When NbGa3 in I4/mmm is calculated with HSE06 + spin-orbit coupling, the undoped carriers of each sign (300 K) is 4.5e+20 per cm³, the undoped carriers of each sign (600 K) is 5e+20 per cm³ and the undoped carriers of each sign (900 K) is 5.6e+20 per cm³.